Computed values

Compound, Space group, System, Functional, Result
MoS3TaTe, #156, "biaxial ε_∥ = +1%, (0001) plane", OFR2, density of states within about 0.2 eV of the Fermi level 0.332 states/eV per atom; spin polarisation near the Fermi level -9.02 %; largest spin moment on one atom 0.379 μB
indium sulfide (In3S2), #166, lattice parameters set to Sc3S2 values, rev-vdW-DF2, density of states within about 0.2 eV of the Fermi level 0.321 states/eV per atom